Formula  Symmetry  Method  Remark  Net moment [μB/atom]
monoclinic CoPdNi2  C2/m, monoclinic  DFT (PBEsol)  -  0.9
MnNbO4  Cmmm  DFT (PBE)  not the ground state  0.7